{"compound": "the reaction HCHO* → CH2* + O* on Rh(111) precovered with 3.0 PF3 per nm²", "system": "1.01 nm² cell", "method": "r2SCAN+rVV10//rev-vdW-DF2", "remark": "the same calculation in rev-vdW-DF2 missed its lab check on clean surfaces' barriers; the slab's lower magnetic state isn't used", "energy barrier for the surface reaction from the adsorbed initial state [eV]": 1.12, "activation energy of the reverse reaction from the separately adsorbed products [eV]": 1.46, "transition-state destabilisation relative to the clean surface, both energies referenced to the gas (positive = less stable) [eV]": -0.04}
{"compound": "decomposition of adsorbed Co(CH2CHCH2)(CO) to adsorbed Co(CH2CHCH2) and adsorbed CO on Co/Si-terminated CoSi2(110)", "method": "RPBE//rev-vdW-DF2", "energy barrier for the surface reaction from the adsorbed initial state [eV]": 0.27}
{"compound": "reaction Ru(dmbd)(CO)3* → Ru(CH3C(CH2)C(CH2)CH2)(CO)3* + H* on Ru(10-15) precovered with 11.8 H per nm²", "system": "1.69 nm² cell, dmbd: 2,3-dimethylbutadiene", "method": "optB88-vdW//rev-vdW-DF2", "remark": "the same calculation in rev-vdW-DF2 missed its lab check on clean surfaces' barriers; an adsorbed state may be short-lived; it may split as it lands", "energy barrier for the surface reaction from the adsorbed initial state [eV]": 1.71}
{"compound": "SiCHCH2* dissociating to CH2CH* + Si* on Al/Cu-terminated η2-CuAl(001) (b < c < a)", "method": "optB88-vdW//rev-vdW-DF2", "remark": "the same calculation in rev-vdW-DF2 missed its lab check", "energy barrier for the surface reaction from the adsorbed initial state [eV]": 0.51}